DFT results

- 2H-TaS2, two-dimensional (2D) nanosheet, 2L: LDA density of states within about 0.2 eV of the Fermi level 0.736 states/eV per atom
- Mn3Ir (P6_3/mmc), (0001) surface, film thickness 8.0 Å: PBE (remark: doubtful) density of states within about 0.2 eV of the Fermi level 1.186 states/eV per atom